Calculated properties

[one-shot HSE06 on r2SCAN+rVV10 orbitals and geometries] free-standing (101) slab of polar orthorhombic (Pca21) ZrO2 with 7 cation layers, polar axis along c, clean surfaces (remark: this method missed its lab check; it may have no barrier to the lower form; only metastable; the k-mesh can miss a band edge): ionization energy from the bulk VBM at the positive polar surface = 6.81 eV, ionization energy from the bulk VBM at the negative polar surface = 8.24 eV
[one-shot HSE06 on r2SCAN+rVV10 orbitals and geometries] freestanding Hf0.5Zr0.5O2 membrane with (211) faces and 4 cation layers, derived from the antipolar orthorhombic Pbca polymorph, orientation given in the axes of a 10.0 × 5.2 × 5.1 Å cell, Hf planes alternating with Zr planes, both faces clean (remark: not checked against measurements; the k-mesh can miss a band edge): ionisation energy on the higher-vacuum-level side = 7.83 eV, ionisation energy I measured to the lower of the slab's two vacuum levels = 7.80 eV, E_vac − E_CBM at the surface with the higher vacuum level = 2.52 eV, electron affinity Eea of the termination with the lower vacuum energy = 2.49 eV, theoretical bandgap energy (counting any surface states) = 5.31 eV
[one-shot HSE06 on r2SCAN+rVV10 orbitals and geometries] freestanding (100)-oriented tetragonal HfO2 (P42/nmc) thin film with a thickness of 8 cation layers, hkl in the 3.6 × 3.6 × 5.2 Å cell setting, 1×2 surface supercell, pristine surfaces (remark: this method missed its lab check; it may have no barrier to the lower form; only metastable; the k-mesh can miss a band edge): E_vac − E_VBM(bulk) on the side with the higher vacuum level = 7.97 eV, ionization energy from the bulk VBM at the surface with the lower vacuum level = 7.50 eV